Calculated properties

When monoclinic Li2H6S3O (space group Cm) is calculated with r²SCAN (remark: doubtful: it includes the strain energy of another functional's geometry), the excess enthalpy over a mechanical mixture of C2/m LiH3O2 and C2/m LiH3S2 is 59.14 meV per atom.